We ran DFT (PBEsol) on ordered PdGe₀.₅Si₀.₅ (#4) ((001)-plane biaxial strain: -2.4%) and found that its volume is 15.0 Å³ per atom.
We ran GLLB-SC on CaCd₂P₂ (#164) ((0001)-plane biaxial strain: -2%) and found that its hole mass (harmonic mean over directions) is 0.248 m_e.
We ran SevenNet-0 (machine-learned potential) on ordered Mg₀.₅Cd₀.₅CuO₂ (#156) and found that its bulk modulus is 116 GPa.
We ran PBE+D3(BJ) on NbW₃S₇Se (#6) ((001)-plane biaxial strain: +2%) (remark: doubtful: the average over energy may be far from the value at the Fermi level itself, and can even change the other way) and found that its density of states within about 0.4 eV of the Fermi level is 0.228 states/eV per atom.